formula & space group & case & theory & remark & result \\
\hline
LaRhSi & P213, cubic & - & r2SCAN+D3(BJ)+SOC & - & D(E) averaged from about 0.4 eV below to about 0.4 eV above E_F 0.405 states/eV per atom \\
CoFe6Mn & I4/mmm, tetragonal & Zn dopant on a Fe site (next to 8 Fe), sublattice concentration 1/24 & r²SCAN & - & D(E) averaged from about 0.4 eV below to about 0.4 eV above E_F 0.710 states/eV per atom; spin polarization near the Fermi level -55.35 %; total spin moment per cell 81.72 μ_B; maximum local spin moment 3.265 μ_B \\
Ru2Si & Pnma, orthorhombic & Pb dopant on a Ru site (site 1 of 2), x_Pb = 12.5% & revTPSS & - & D(E) averaged from about 0.4 eV below to about 0.4 eV above E_F 0.637 states/eV per atom \\
Ag14GaSn & Amm2, orthorhombic & neutral Ag vacancy defect (site 7 of 7), 32-atom host supercell & HSE06 & - & D(E) averaged from about 0.4 eV below to about 0.4 eV above E_F 0.248 states/eV per atom \\
MoSi2-type PdTi2 & I4/mmm, tetragonal & Mn dopant on a Ti site, sublattice concentration 1/18 & r2SCAN+rVV10 & - & D(E) averaged from about 0.4 eV below to about 0.4 eV above E_F 0.748 states/eV per atom; spin polarization near the Fermi level 5.96 %; maximum local spin moment 3.874 μ_B \\
GeNi4Si & P4mm, tetragonal & Fe dopant on a Ni site (12-fold site), sublattice concentration 1/16 & HSE06 & - & D(E) averaged from about 0.4 eV below to about 0.4 eV above E_F 0.228 states/eV per atom \\
Ca2N2Rh & I4/mmm, tetragonal & neutral Ca-on-Rh antisite defect, 25-atom host supercell & r²SCAN & - & D(E) averaged from about 0.4 eV below to about 0.4 eV above E_F 0.582 states/eV per atom \\
CaNiCu4 & P-6m2 & Mg substituting for Ca, 16.7% Mg & HSE03 & doubtful: the k-mesh, or the interpolation on it, may be too coarse & D(E) averaged from about 0.4 eV below to about 0.4 eV above E_F 0.273 states/eV per atom \\
Ba2O18Ru7 & P-1, triclinic & - & PBEsol & - & D(E) averaged from about 0.4 eV below to about 0.4 eV above E_F 0.627 states/eV per atom; maximum local spin moment 0.000 μ_B \\
AgPt2Sc & I4/mmm, tetragonal & Cu dopant on an Ag site, sublattice concentration 1/8 & r²SCAN & - & D(E) averaged from about 0.4 eV below to about 0.4 eV above E_F 0.331 states/eV per atom \\
IrTa3 & Pm-3n, cubic & Mn dopant on a Ta site, sublattice concentration 1/24 & PBEsol & - & D(E) averaged from about 0.4 eV below to about 0.4 eV above E_F 0.625 states/eV per atom; spin polarization near the Fermi level 2.82 %; total spin moment per cell 1.397 μ_B; maximum local spin moment 1.771 μ_B \\
Co5Ge2NiSi4 & Pmm2, orthorhombic & Au dopant on a Ni site, sublattice concentration 1/4 & r²SCAN & - & D(E) averaged from about 0.4 eV below to about 0.4 eV above E_F 0.390 states/eV per atom; spin polarization near the Fermi level -14.30 %; total spin moment per cell 11.15 μ_B; maximum local spin moment 0.777 μ_B \\
Co2Si2Zr & I4/mmm, tetragonal & Cd dopant on a Co site, x_Cd = 25% & PBEsol & - & D(E) averaged from about 0.4 eV below to about 0.4 eV above E_F 0.605 states/eV per atom \\
Hf3NiSi3 & C2/m & Ge substituting for Si (next to 7 Hf, 1 Ni and 1 Si), 1 in 18 & optB86b-vdW & - & D(E) averaged from about 0.4 eV below to about 0.4 eV above E_F 0.446 states/eV per atom \\
Hf3Ni2Si4 & C2/m, monoclinic & As dopant on a Si site (3-fold site), sublattice concentration 1/12 & vdW-DF3-opt2 & - & D(E) averaged from about 0.4 eV below to about 0.4 eV above E_F 0.388 states/eV per atom \\
GaRhZn2 & P4/mmm, tetragonal & - & r2SCAN+SOC & - & D(E) averaged from about 0.4 eV below to about 0.4 eV above E_F 0.375 states/eV per atom \\